Calculations on Pd2Pt3Al3 in Immm with DFT-r2SCAN yield a states at Fermi level with spin-orbit coupling of 0.34 per eV per atom.

With DFT-r2SCAN, we obtain for Pd8CuBi2 in C2/m a states at Fermi level with spin-orbit coupling of 0.49 per eV per atom.

With DFT-r2SCAN, we obtain for Y2IrCu in P2_1/m a states at Fermi level with spin-orbit coupling of 0.76 per eV per atom and a cohesive energy with spin-orbit coupling of 5.24 eV/atom.

Calculations on Mg5Pt in Pmma with DFT-r2SCAN yield a states at Fermi level with spin-orbit coupling of 0.45 per eV per atom and a cohesive energy with spin-orbit coupling of 2.61 eV/atom.

With DFT-r2SCAN, we obtain for Sc4IrZn2Al in R-3m a states at Fermi level with spin-orbit coupling of 0.51 per eV per atom and a cohesive energy with spin-orbit coupling of 4.26 eV/atom.

With DFT-r2SCAN, we obtain for Hf6RuSi2 in P-62m a states at Fermi level with spin-orbit coupling of 0.98 per eV per atom and a cohesive energy with spin-orbit coupling of 6.29 eV/atom.

With DFT-r2SCAN, we obtain for La6Co2Sb in Immm a states at Fermi level with spin-orbit coupling of 0.82 per eV per atom.

With r2SCAN+rVV10, we obtain for KAuPaTe4 in P2_1/m a states at Fermi level with spin-orbit coupling of 0.38 per eV per atom.